Computed values

- zincblende gallium(III) arsenide, defect pair of a gallium-on-arsenic antisite defect and magnesium incorporated on the gallium sublattice, in its lowest form at each charge: DD-r²SCAN lowest principal value of the elastic dipole (positive if it expands the crystal) (charge +3, Fermi level at the valence band top) 10.4 eV, middle principal value of the elastic dipole (positive if it expands the crystal) (charge +3, Fermi level at the valence band top) 10.7 eV, highest principal value of the elastic dipole (positive if it expands the crystal) (charge +3, Fermi level at the valence band top) 10.7 eV